hydroxylated m-HfO2(-111) with terminal and bridging OH coverages of 2.3 and 2.3 nm⁻², surface Hf atom (bonded to 6 O, and to N of the adsorbate; 1.5 Å below the adsorbate-free surface's top heavy atom; one of 2 alike) beside the adsorbed product of the step O-H* + Ta(NtBu)(NEt2)3 → O-Ta(NtBu)(NEt2)2* + HNEt2, θ = 0.76 nm⁻²
functional: HSE06 ΔSCF on r²SCAN+rVV10 geometries
remark: its lab check passed, but had no case like this; its calibration, in a metal, may not carry over; the product may have lower forms; less sure for a transition metal in a compound
Hf 4f7/2 binding energy (referenced to the vacuum level of the adsorbate-free surface, calibrated to one measured line): 21.19 eV